Calculated properties

At the DFT-HSE06 level, NaLiMgZrSe4 (space group No. 10) (-0.5% [100] uniaxial strain) shows a lattice constant a of 6.679 Å, a lattice constant b of 3.899 Å, a lattice constant c of 7.061 Å, a density of 4.399 g/cm³, a mean distance to the nearest neighbour of 2.736 Å and a shortest distance from Zr to its first shell of neighbours of 2.674 Å.